First-principles data

DFT (r2SCAN) predicts that Ir1 Ru3 Ti4 in Pmmm has a Re(ε) at 633 nm of 21 and an ε2 at 633 nm of 34.
DFT (r2SCAN) predicts that Pd7Au3Zn2 in Fmmm has a Re(ε) at 633 nm of -7.7 and an ε2 at 633 nm of 17.
DFT (r2SCAN) gives LaSc4In5 in P4/mmm a Re(ε) at 633 nm of -2.6 and an ε2 at 633 nm of 22.
DFT (r2SCAN) gives Ca1 La2 Rh2 in P4/mbm a Re(ε) at 633 nm of -0.41 and an ε2 at 633 nm of 20.
DFT (r2SCAN) predicts that Co1 Cr1 Fe2 in P4/mmm has a Re(ε) at 633 nm of 4.5 and an ε2 at 633 nm of 41.
DFT (r2SCAN) gives Ir2 Rh1 V1 in Amm2 a Re(ε) at 633 nm of 12 and an ε2 at 633 nm of 58.
DFT (r2SCAN) gives Mn5 Rh1 in Cmmm a Re(ε) at 633 nm of 5.8 and an ε2 at 633 nm of 25.
DFT (r2SCAN) predicts that In in Fmmm has a Re(ε) at 633 nm of -33 and an ε2 at 633 nm of 18.
DFT (r2SCAN) gives Cu1 Ga1 Pd1 Zr1 in F4̄3m a Re(ε) at 633 nm of 1.4 and an ε2 at 633 nm of 17.
DFT (r2SCAN) gives MgZn11Al in C2/m a Re(ε) at 633 nm of -35 and an ε2 at 633 nm of 33.
DFT (r2SCAN) predicts that Ba2 Sn1 Zn2 in Cmmm has a Re(ε) at 633 nm of -1.4 and an ε2 at 633 nm of 9.8.
DFT (r2SCAN) gives Al1 Mg2 Rh4 Si1 in P4/mmm a Re(ε) at 633 nm of -0.84 and an ε2 at 633 nm of 18.